the aqueous cleavage of the Si-Si bond of Si(OH)-Si across the dimer of a nine-atom cage cut from Si(100) and capped with H (a cluster model of silicon) by water (3 additional explicit water molecules, pure water, direct pathway without an adduct) was studied in ωB97M-V/C-PCM//B3LYP-D4 (remark: this method missed its lab check; a lower path may exist), where its Gibbs energy barrier at 25 °C (largest rise from the reactants or any minimum reached first) equals 83.4 kJ/mol and its log10 of the Eyring rate per bond in s⁻¹ (25 °C, in pure water) equals -1.8. Within GGA-PBEsol, TiO2:Si (rutile, 1 Si_Ti in 8 f.u.) ((110) layer locked in plane to the IrO2 lattice, single-domain monoclinic Cm, parent rutile cell with b ≥ a, all lattice vectors held fixed, 0 K) (remark: the same calculation in r2SCAN+rVV10 missed its lab check; for one orientation of the dopants; the cell is polar, so this may be a frozen ferroelectric's response; r2SCAN+rVV10 missed a lab check of how strain shifts anatase's soft mode; undoped rutile TiO2 comes out much too soft) is found to have a polarization induced by 1 MV/cm (normal to the film, in the softer sense) of 5.31 μC/cm² and an energy density stored at 1 MV/cm (normal to the film, in the softer sense) of 2.64 J/cm³. substitutional S at a site 1.2 Å below the Rh(110) surface (off-site relaxation of S) was studied in RPBE on rescaled rev-vdW-DF2 geometries (remark: the same calculation in rev-vdW-DF2 missed its lab check on pure metals), where its substitution energy (S taken from gaseous H2S minus H2, Rh returned to solid Rh) equals -0.95 eV and its segregation energy (from the like site 5.2 Å deep, negative if this site is favored) equals -2.27 eV. the gas-phase reaction GaMe3(SMe2) → GaMe3 + Me2S was studied in ωB97M(2)//PBE0-D3(BJ) (remark: this method missed its lab check), where its bond dissociation enthalpy at 298 K equals 55.8 kJ/mol. the gas-phase ion-pair formation e⁻ + NbF4Cl → NbF4⁺ + Cl⁻ + e⁻ was studied in B2GP-PLYP-D3(BJ)//ωB97X-D3(BJ) (remark: not checked against measurements), where its thermochemical threshold energy at 0 K equals 8.29 eV. Within RPBE//rev-vdW-DF2, H-covered TaSi2(10-12) surface with Si termination (atomic H adlayer) (in-plane cell area 1.53 nm²) (remark: not checked against measurements; the surface itself rearranges) is found to have a mean formation energy per adsorbate (15.7 per nm², against H2(g)) of -0.06 eV, a mean formation energy per adsorbate (17.7 per nm², against H2(g)) of -0.03 eV and a mean formation energy per adsorbate (21.6 per nm², against H2(g)) of 0.03 eV. A Zn atom (neighbours O at 1.86, 1.91 and 2.00 Å; nearest metal Ga at 2.82 Å; 1.96 Å from the defect) at an O vacancy (charge +1; the missing O was bonded to 2 In, 1 Ga and 1 Zn; nearest metals Ga at 1.5 Å, Zn at 2.0 Å, In at 2.1 Å, In at 2.6 Å and Zn at 3.3 Å) in a-InGaZnO4 (cooling rate 3 K/ps) was studied in LAK on r2SCAN geometries (remark: not checked against measurements; a learned potential made the glass; the isotropic part lacks core polarization; this form is never the stable one in HSE06), where its isotropic ⁶⁷Zn hyperfine coupling equals 90.0 MHz, its principal ⁶⁷Zn hyperfine value (smallest in size) equals 79.0 MHz, its principal ⁶⁷Zn hyperfine value (middle in size) equals 83.0 MHz and its principal ⁶⁷Zn hyperfine value (largest in size) equals 108 MHz. an O-O dimer formed by self-trapped holes (peroxide, defect charge +2) in a-In2O3 (on atoms at most a few Å from an O site at the VB maximum, starting In–O bond distances 2.06/2.10/2.12 Å) was studied in HSE06 hybrid DFT (remark: a learned potential made the glass; not checked against measurements, and a related check on crystals missed; one site in one model; includes a lasting rearrangement of the glass), where its transition level below conduction band (+2/0) equals 1.02 eV and its transition level above valence band (+2/0) equals 0.86 eV. Within PBEsol at r2SCAN's lattice, a defect pair of substitutional N on the O site and substitutional Hf on the Si site in alpha-quartz SiO2 in P3_221, #154 (charge +2, C1 symmetry, local vibrational mode: the only one, mainly a stretch of O-N) (remark: its lab check passed, but had no case like this; may lie within the host's longitudinal optical band) is found to have a harmonic wavenumber of 1297 cm-1. Substitutional P on the Al site in yttrium aluminum garnet (Y3Al5O12) (Wyckoff position 24d, coordinated by 4 O at an average distance of 1.77 Å) was studied in HSE06 hybrid DFT (remark: a further charge may be stable), where its highest stable charge equals 2 e and its lowest stable charge equals 0.00 e. The reaction MoO2Cl2 → MoO2Cl* + Cl* at a full inhibitor layer of (dimethylamino)trimethylsilane (bound by SiMe3(NMe2) + H* → SiC3H9* + C2H7N; 2.5 per nm²) on a-HfO2 slab with 6.7 surface OH per nm² (A = 1.19 nm² per cell) was studied in optB88-vdW//r2SCAN+rVV10 (remark: not checked against measurements; one patch of a glass that a learned potential made), where its transition-state energy (relative to the separated reactants) equals 0.13 eV, its activation barrier (from the adsorbed state) equals 1.22 eV and its shift of the transition-state energy by the inhibitor (inhibited less uninhibited surface, each at its best site) equals 1.64 eV. Within GGA-PBEsol, rhombohedral Al2O3 in R-3c, #167 (corundum lattice, compressive loading in the [10-10] direction, remaining stresses relaxed to zero) (remark: past the first instability in r2SCAN) is found to have a true compressive stress (at 20% compressive strain) of 125.5 GPa, a true compressive stress (at 22% compressive strain) of 145.2 GPa, a true compressive stress (at 24% compressive strain) of 167.4 GPa and a true compressive stress (at 25% compressive strain) of 176.3 GPa. S adatom on free-standing monolayer black phosphorus was studied in rev-vdW-DF2 (remark: not checked against measurements), where its binding energy of the free neutral atom to the sheet (positive if bound) equals 3.11 eV. Si–C bond cleavage by HF in the low-k organosilicate cluster model Si(OH)3-CH3 in aqueous solution (explicit solvation by 3 further H2O, 1 mol dm⁻³ etchant, by an associative mechanism) was studied in DLPNO-CCSD(T)/CBS//B3LYP-D4 plus ωB97M-V/SMD solvation (remark: this method missed its lab check), where its Gibbs energy barrier at 25 °C (largest rise from the reactants or any minimum reached first) equals 170.2 kJ/mol and its log10 of the Eyring rate per bond in s⁻¹ (25 °C, 1 mol/L of etchant) equals -17.0. the formation of [Pd(NO3)(H2O)3]⁺ from [Pd(H2O)4]²⁺ and NO3⁻ with release of H2O in aqueous solution (ligand, in any protonation state: nitrate) was studied in r2SCAN-D4/SMD//B3LYP-D4 with 12 explicit outer waters (remark: the same calculation in ωB97M-V/SMD missed its lab check; the method's mean absolute error on like measurements is 1.9 log units; a structure keeps a stray imaginary mode), where its log10 of the binding constant at 25 °C equals 2.3. The etch step *MoI2 + *I → MoI3(g) (the Mo is an adatom, and takes I from the terrace) on Mo(110) with 3.6 I per nm² on its terrace (1.12 nm² cell) was studied in RPBE//r2SCAN+rVV10 (remark: not checked against measurements; another form of the site takes a further ligand with no barrier), where its reaction energy (to the adsorbed products, before desorption) equals 0.01 eV. Within ωB97M-V//ωB97X-D3(BJ), the gas-phase reaction CoCp2 + SiH(NH2)3 → CoHCp + Si(NH2)3(cyclo[CHCHCHCHCH]) (second reactant: a molecular model of a hydride on nitride; surface modeled: silicon nitride) (remark: not checked against measurements; the saddle lies below the separated products; another of the model's groups binds in the highest saddle, which may lie too low) is found to have an activation enthalpy at 298 K (from separated reactants, quartet path) of 91.6 kJ/mol. Within DD-PBE0 on HSE06 geometries, N on O's site in monoclinic ZrO2 in P21/c (charge +2, spin 1/2, on the O site with 3 Zr at a mean 2.09 Å, about C1 symmetry, nucleus: O with 3 Zr at 2.07 to 2.18 Å, 2.63 Å from the atom with the most spin) (remark: the sign means little, as η is near 1) is found to have a quadrupole coupling eQVzz/h of ¹⁷O of 0.58 MHz. the aqueous cleavage of the Ga-Sb bond of GaCl2(H2O)-SbH2 (a cluster model of GaSb) by OH⁻ (3 further explicit waters, etchant at 1 mol/L, hydrolysis) was studied in PBE0-D3(BJ)/SMD//B3LYP-D4 (remark: this method missed its lab check; the change with temperature is unreliable; the metal has fewer neighbors than in many solids, so may react far more easily than its film; the metal may hold too few waters; ωB97M-V's barriers on metals are below measured ones), where its log10 of the Eyring rate per bond in s⁻¹ (80 °C, 1 mol/L of etchant) equals -12.4. wurtzite Al0.67Sc0.33N with Ca on 2.08% of the cation sites and Hf on 2.08% of the cation sites (stress-free, one quasi-random Al30Sc16HfCaN48 cell, single domain) was studied in r2SCAN meta-GGA (remark: not checked against measurements), where its elastic constant C11 equals 300 GPa, its elastic constant C12 equals 146 GPa, its elastic constant C13 equals 130 GPa, its elastic constant C33 equals 202 GPa and its elastic constant C44 equals 100 GPa. Within one-shot HSE06 on r2SCAN+rVV10 orbitals and geometries, a free-standing (100) film of 5 cation layers cut from rock salt (Fm-3m) GaN (bare) (remark: not checked against measurements; the k-mesh can miss a band edge) is found to have an ionisation energy (mean of both faces) of 5.27 eV, an electron affinity (mean of both faces) of 4.22 eV and a calculated band gap (counting any surface states) of 1.05 eV. the reaction MoCl3* → MoCl2* + Cl* on Mo/Si-terminated tetragonal MoSi2(110) was studied in harmonic transition-state theory on rev-vdW-DF2 (remark: this method missed its lab check on barriers; no saddle, and the path may rise further), where its log10 of the forward rate constant in s⁻¹ (200 °C) equals 11.7, its log10 of the forward rate constant in s⁻¹ (300 °C) equals 11.8, its log10 of the forward rate constant in s⁻¹ (400 °C) equals 11.9 and its log10 of the backward rate constant in s⁻¹ (300 °C, per site at unit coverages) equals 11.4. Within scalar-relativistic PBE0, an isolated pair of neutral Cr and Se atoms (lowest electronic state found, head-on collision, by centre-of-mass energy) (remark: not checked against measurements) is found to have a distance of closest approach (at 1 eV) of 1.737 Å, a distance of closest approach (at 3 eV) of 1.659 Å, a distance of closest approach (at 10 eV) of 1.497 Å, a distance of closest approach (at 30 eV) of 1.283 Å, a distance of closest approach (at 100 eV) of 1.021 Å and a distance of closest approach (at 300 eV) of 0.787 Å. Within harmonic transition-state theory on rev-vdW-DF2, the reaction cyclo[CH(SiI2)CHCHCHCH]* → (Cp)* + SiI2* on Si-terminated MnP-type RhSi(011) (axes b < a < c) (remark: this method missed its lab check on barriers) is found to have a log10 of the forward rate constant in s⁻¹ (200 °C) of 3.1, a log10 of the forward rate constant in s⁻¹ (300 °C) of 4.9, a log10 of the forward rate constant in s⁻¹ (400 °C) of 6.2 and a log10 of the backward rate constant in s⁻¹ (300 °C, per site at unit coverages) of 9.2.